- SnCo4U in F-43m: HSE06 (remark: doubtful: it includes the strain energy of another functional's geometry) formation energy 0.34 eV per atom
- LiSrP in P-6m2: PBEsol volume 21.8 Å³ per atom
- LaPtGaN in P4/nmm: PBEsol volume 17.2 Å³ per atom
- UPS in P4/nmm: HSE06 density of states within about 0.4 eV of the Fermi level 0.327 states/eV per atom, spin polarisation near the Fermi level 28.38 %, largest spin moment on one atom 1.854 μB; vs measured: ordered moment = 1.6 μB (ZrSiS type, for U)
- Lu2TaNbO8 in C2, 1 + 1 superlattice: HSE06 formation energy -3.31 eV per atom
- Sr3CaAg2Sb2 in P-4m2: Hartree-Fock (remark: doubtful) theoretical band gap 3.79 eV
- Ti2CdAu in P21/m, 4 + 4 superlattice: rMS-RPBEl density of states within about 0.4 eV of the Fermi level 0.688 states/eV per atom
- Ti2PSe2, sheet: r2SCAN+D3(BJ) lattice constant a 3.504 Å, mean distance to the nearest neighbour 2.503 Å, height between the outermost atoms 5.947 Å